First-principles data

Task: estimate the PBEsol result for HfSiC2 (P3m1) (P3m1 atomic arrangement with 12% mixed pairs).
Answer: E − E(P3m1 order, 25% unlike pairs) -31.14 meV per atom

Task: estimate the rev-vdW-DF2 result for TiSiC2 (P63mc) (remark: doubtful: it includes the strain energy of another functional's geometry).
Answer: E − E(P3m1 order, 25% unlike pairs) 55.89 meV per atom